a-Ga-Zn-O (cation ratio Ga:Zn = 1:1), Ga atom (neighbours O at 1.81, 1.83, 1.85 and 1.92 Å; nearest metal Zn at 2.78 Å; 3.01 Å from the defect) at interstitial H (charge 0; as H on metal; nearest metals Zn at 1.7 Å, Zn at 2.0 Å, Ga at 3.0 Å, Ga at 3.1 Å and Ga at 3.1 Å) by HSE06 on r2SCAN geometries (remark: a learned potential made the glass; this method's Ga and In couplings were 30 to 70% too small in two measured radicals; the isotropic part lacks core polarization; this form is never the stable one in HSE06) → isotropic ⁶⁹Ga hyperfine interaction A_iso -25.7 MHz, principal value of A(⁶⁹Ga) with the smallest magnitude -24.1 MHz, ⁶⁹Ga HFC tensor principal value of intermediate magnitude -26.0 MHz, ⁶⁹Ga hyperfine principal value (largest in magnitude) -27.1 MHz
interstitial Na in amorphous Al2O3, q = +1, mean over supercells by PBEsol on r2SCAN geometries (remark: not checked against measurements; a learned potential made the glass; a lower path may be missing) → effective migration barrier over 10 Å, measured from the lowest site 2.64 eV
Si2N2O (space group Cmc21), H interstitial, charge 0, spin 1/2, about Cs symmetry, nucleus: N with 3 Si at 1.72 to 1.73 Å, 2.55 Å from the atom with the most spin, mean of 2 alike by DD-PBE0 on HSE06 geometries (remark: this charge is never the stable one) → isotropic hyperfine parameter A_iso of ¹⁴N 6.08 MHz, dipolar hyperfine coupling T of ¹⁴N (A∥ = A_iso + 2T) 1.90 MHz, ¹⁴N quadrupole coupling constant e²qQ/h -2.26 MHz, Voronoi atomic spin population ρ 0.030 electrons
Al on Ga's site with added F near the interface of amorphous SiO2 on amorphous InGaZnO4 (model 2), d_int = 6.4 Å (in a-InGaZnO4, from interface #1) by r²SCAN (remark: one site in one model; includes a wider rearrangement of the stack; its depth differs with its charge; not checked against measurements) → energy released on binding a free F atom, with the Fermi level at the valence-band maximum of amorphous InGaZnO4 2.75 eV
amorphous In-Ga-Zn oxide (In:Ga:Zn = 3:1:2), In atom (bonded to 6 O; 3.45 Å from the defect) at interstitial H (charge +1; as a hydroxyl; nearest metals In at 2.4 Å, In at 2.6 Å, In at 2.8 Å, In at 2.9 Å and In at 3.4 Å) by r²SCAN (remark: not checked against measurements; a learned potential made the glass; without the cell's charged background, about 0.2 eV higher per unit of positive charge; with the core hole its sign may differ) → ΔEB(In 1s, initial state) with respect to the pristine-film In average 0.02 eV, initial-state indium 1s core-electron binding energy minus that of the same atom without the defect -0.04 eV
gas-phase dissociative electron attachment e⁻ + Zn(CH2Ph)Cl → Zn(CH2Ph)⁻ + Cl by B2GP-PLYP-D3(BJ)//ωB97X-D3(BJ) (remark: not checked against measurements) → thermodynamic energy threshold E_thr at 0 K 3.18 eV
bare (001) surface of C54-TiSi2, C atom (bonded to 3 H and Si; one of 3 alike) of intact adsorbed SiMe3Cl, at a coverage of 0.64/nm² by PBEsol ΔSCF on r2SCAN+rVV10 geometries (remark: not checked against measurements; the thin slab distorts; the surface is metastable, as it has a lower form; at best metastable, as a reacted form is lower; a charge-transfer final state, so the main line may lie higher) → binding-energy shift ΔEB of the C 1s level from that of C bound to 3 H and Si in gaseous (CH3)3SiCl after addition of the adsorbate-free surface's work function φ -0.48 eV
gaseous GaMe2(OEt), name: ethoxodimethylgallium by r2SCAN-D4//ωB97X-D3(BJ) (remark: not checked against measurements; the ion is at best metastable) → electron affinity (adiabatic) 0.14 eV, vertical detachment energy (VDE) of the anion 1.02 eV
a-In-Ga-O (cation ratio In:Ga = 1:5), Ga atom (bonded to 5 O; 3.87 Å from the defect) at interstitial H (charge -1; as H on metal; nearest metals Ga at 1.5 Å, Ga at 2.5 Å, In at 2.5 Å, Ga at 3.0 Å and Ga at 3.2 Å) by r²SCAN (remark: not checked against measurements; a learned potential made the glass; usually not the lowest form at this charge; includes a lasting rearrangement of the glass; without the cell's charged background, about 0.2 eV higher per unit of positive charge; with the core hole its sign may differ) → ΔEB(Ga 1s, initial state) with respect to the pristine-film Ga average 0.06 eV, initial-state gallium 1s core-electron binding energy minus that of the same atom without the defect 0.20 eV
180° polarization domain wall on the (010) plane of orthorhombic Hf0.5Zr0.5O2 (space group No. 29, Pca2_1), with the tetragonal pattern reversed and the polar layers in register, which is locally Pbca, cations ordered in planes that alternate along c, at -1% biaxial strain across the polar axis by r2SCAN+rVV10 (remark: not checked against measurements) → domain wall energy -50.2 mJ/m², domain-wall migration barrier for a one-step shift of the whole wall, with O staying in its cation tetrahedron 501.9 mJ/m², threshold electric field for barrierless motion of the entire domain wall at 0 K (O stays in its cation tetrahedron) 29 MV/cm, difference in polarization between the two sides of the wall, O staying in its cation tetrahedron 114.2 μC/cm2, normal expansion at the domain wall, δ⊥ -3 pm
CH3F adspecies on the Si termination of tetragonal WSi2(112) by r2SCAN+rVV10//rev-vdW-DF2 (remark: the same calculation in rev-vdW-DF2 missed its lab check) → adsorption energy (negative values indicate binding) -0.23 eV, formation energy referenced to gas-phase CH4, HF and H2 0.97 eV
clean Mo(110), reaction Cl* + AlMe2* → AlMe2Cl (ligand's removal by a reducing agent's fragment; following AlMe2Cl → AlMe2* + Cl*; the grafted Al is bonded to three Mo of the surface), slab model with a 1.12 nm² lateral cell by transition-state theory on RPBE//r2SCAN+rVV10 (remark: not checked against measurements; the products lie above the transition state) → lg(k/s⁻¹) at 100 °C 6.9, lg(k/s⁻¹) at 200 °C 8.0, lg(k/s⁻¹) at 300 °C 8.7, lg(k/s⁻¹) at 400 °C 9.2
Si(100)-(2×1):H, one H per surface dimer atom, reaction Si-H* + GaMe3 → Si-GaMe2* + CH4 (ligand exchange on a hydrogen-ended surface), slab model with a 1.18 nm² lateral cell by r2SCAN+rVV10 (remark: not checked against measurements) → transition-state energy relative to the adsorbed state 1.04 eV, transition-state energy relative to the separated reactants 0.60 eV, reverse activation energy from the adsorbed products 1.69 eV, overall barrier height, largest energy difference between any state and a later, higher one, counting desorption 1.04 eV
Ge(110) slab with H atoms on the remaining surface sites, band of the S-H stretch of SH bonded to Ge (one mode per cell) at the reacting site after the step H2S(g) → SH* + H* (at two bonded surface atoms (bare Ge and bare Ge)), computational cell 1.4 nm² in area by r2SCAN+rVV10 (remark: the product may have lower forms) → vibrational frequency in the harmonic approximation 2651 1/cm, Morse-corrected vibrational frequency 2542 1/cm, harmonic frequency of the deuterated isotopologue (D replacing H) 1904 1/cm
NH3 adsorbed on Ru(0001), with a quarter layer of O in hcp hollows (2×2), coverage 0.99 per nm², intact by r2SCAN+rVV10 → sum of the net atomic Bader charges over the adsorbate 0.17 e, adsorbate-induced work function change -0.84 eV
chlorine transfer from adsorbed SiHCl2 to the Si-terminated (10-11) surface of hexagonal MoSi2 to form adsorbed SiHCl by r2SCAN+rVV10//rev-vdW-DF2 (remark: the same calculation in rev-vdW-DF2 missed its lab check) → forward barrier Ea,fwd, referenced to the adsorbed reactant 0.06 eV
clean W(110), Mo(CO)6 adsorbed on a full inhibitor layer of methanesulfonic acid (bound by MeSO3H → CH3SO3* + ½ H2; 6.1 per nm²), 1.48 nm² of surface per supercell by optB88-vdW//r2SCAN+rVV10 (remark: not checked against measurements) → adsorption energy for molecular (undissociated) adsorption, negative if favorable -0.47 eV
an O dangling bond (backed by two Hf) with added H near the interface of amorphous HfO2 on monolayer WSe2, 1.1 Å into the amorphous HfO2 from interface 1 by HISS (remark: one site in one model; a lower structure may be missing; not checked against measurements) → binding energy (positive if bound) relative to a free H atom (Fermi level at the VBM of monolayer WSe2) 4.03 eV, binding energy (positive if bound) relative to a free H atom (Fermi level at mid-gap of monolayer WSe2) 3.12 eV, binding energy (positive if bound) relative to a free H atom (Fermi level at the CBM of monolayer WSe2) 2.22 eV
(Al,Gd):ZrO2, tetragonal P42/nmc, 3.12% Al plus 3.12% Gd cation-site substitution with compensating vacancies on 1.56% of O sites, stress-free, Zr30AlGdO63 SQS supercell, one configuration by HSE06 on r2SCAN+rVV10 geometries (remark: not checked against measurements; 4f levels left out) → computed E_gap (counting any defect levels) 5.5 eV
amorphous In2O3, In atom (bonded to 5 O; to 6 O without the defect; 2.52 Å from the defect) at an O vacancy holding two H (charge +2; as one H on metal and a hydroxyl; the missing O was bonded to 4 In; nearest metals In at 1.9 Å, In at 2.2 Å, In at 2.3 Å, In at 2.5 Å and In at 3.7 Å) by r²SCAN (remark: not checked against measurements; a learned potential made the glass; without the cell's charged background, about 0.2 eV higher per unit of positive charge; with the core hole its sign may differ) → ΔEB(In 1s, initial state) with respect to the pristine-film In average 0.46 eV, initial-state indium 1s core-electron binding energy minus that of the same atom without the defect 0.19 eV
diamond-structure Ge (Fd-3m) in which B replaces 1.56% of the atoms (N_B = 6.8×10²⁰ cm⁻³), regularly spaced neutral dopants, constrained to the pristine r2SCAN cell, no SO coupling, CBM assigned to the L point by LAK on r2SCAN geometries (remark: not checked against measurements) → band velocity at the Fermi surface normalized to the undoped band's (corrected for the dopant array's band folding) 0.99, retained spectral weight (unfolded band, Fermi surface) 99 %, B band character at EF 1.2 %, contribution of the replaced host atom to the band at the Fermi surface before doping 1.6 %
one Li atom on free-standing monolayer 1H-MoS2 with Nb in place of one Mo, where it lands, in a periodic sheet of 81 atoms by HSE06+rVV10 on r2SCAN+rVV10 geometries → energy of the highest occupied state referenced to the atom-side vacuum level -5.94 eV, absolute LUMO level on the vacuum scale, atom side -3.79 eV
the Ta-terminated rock-salt TaN(111) / Al-terminated θ-CuAl2(110) junction, listed from the bottom up, matched at 7:3 surface cells, strained by up to 1.6%, each crystal's close-packed rows turned from the last one's by 17° by r²SCAN (remark: this method missed its lab check; an idealized interface; a lower structure may exist) → work of adhesion between TaN (bottom) and CuAl2 (top) 3.50 J/m²
zinc-blende ZnS(110), with one H2S for each top Zn, a third of them split into SH and H, band of the Zn-S stretch of SH bonded to Zn (2 modes per cell), 1.2 nm² cell by GGA-PBEsol (remark: not checked against measurements; rough, from few k-points) → IR intensity per cell summed over both in-plane directions 76 km/mol
B–C pair (neutral atoms, isolated), lowest-energy electronic solution found, vs. two non-interacting atoms by scalar-relativistic LDA (remark: not checked against measurements) → E_int at R = 0.6 Å 57.01 eV, E_int at R = 0.7 Å 34.39 eV, E_int at R = 0.8 Å 18.53 eV, E_int at R = 0.9 Å 8.115 eV, E_int at R = 1 Å 1.938 eV, E_int at R = 1.1 Å -1.757 eV
amorphous InGaZnO4, In atom (bonded to 5 O at 2.00 to 2.25 Å), defect-free, quenched sample 7 by r²SCAN (remark: such values missed their lab check, which had only other elements; a learned potential made the glass; the sign means little, as η is near 1) → QCC C_Q for In-115 -144 MHz, η (EFG) 0.90
RuAl (space group Pm-3m), freestanding (111) thin film (t = 0.43 nm), 5 atomic planes thick, aluminum outermost on each side by r²SCAN (remark: magnetic here, unlike the bulk, perhaps spuriously) → separation of atomic planes 1 and 2 from the top after relaxation 0.616 angstrom, separation of atomic planes 2 and 3 from the top after relaxation 0.929 angstrom, separation of atomic planes 3 and 4 from the top after relaxation 0.929 angstrom
gaseous Ga(allyl)Me2, name: (allyl)dimethylgallium by ωB97M-V//ωB97X-D3(BJ) (remark: not checked against measurements) → ionization energy without geometry relaxation 8.41 eV, first adiabatic ionization energy 7.53 eV, electron affinity (adiabatic) 0.06 eV, vertical detachment energy (VDE) of the anion 0.82 eV
Cu (space group Fm-3m), substitutional Zr on the Cu site at the 1/2⟨110⟩ edge dislocation, slip vector 1/2⟨110⟩ on (111), line sense along ⟨112⟩, one defect per 8.7 Å of dislocation length by GGA-PBEsol → shortest bond length of Zr at the dislocation core 2.58 angstrom, net charge of Zr at the dislocation core from Löwdin population analysis -0.49 e, distance from the dislocation core center to the most stable site 4.3 angstrom, excess Voronoi volume of its most stable site in the clean dislocation core 5.9 %
wurtzite AlN with 25% Mg and 25% Ge on the cation sublattice, zero stress, one Al24Mg12Ge12N48 special quasirandom structure (SQS), single-domain by DFT-LDA (remark: not checked against measurements) → piezoelectric constant e33 1.38 C m⁻², piezoelectric constant e31 -0.58 C m⁻², piezoelectric constant e15 -0.36 C m⁻², clamped-film piezoelectric coefficient e31,f -1.02 C m⁻²
second intermediate state on the reaction path for Ti–O bond rupture by H3PO4 in water-solvated Ti(OH)2F-OTi(OH)3 (cluster model for TiO2), 3 further explicit waters, etchant at 1 mol/L, a path on which the metal first binds the new group; at this point: with the bond whole and a new group other than water on the metal by B3LYP-D4/C-PCM → Ti–O distance to the leaving group 2.065 angstrom
Al (space group Fm-3m), vanadium (V, which isn't a vacancy) on Al's site next to a vacancy of Al, in the lowest form on its migration path by r²SCAN (remark: the same calculation in PBEsol missed its lab check) → algebraically smallest eigenvalue of Pij, the elastic dipole tensor (positive if the crystal expands) -4.9 eV, P2, elastic dipole tensor eigenvalue with P1 ≤ P2 ≤ P3 (positive for expansion) -3.9 eV, largest eigenvalue of the defect force-dipole tensor (positive when the defect expands the lattice) -3.9 eV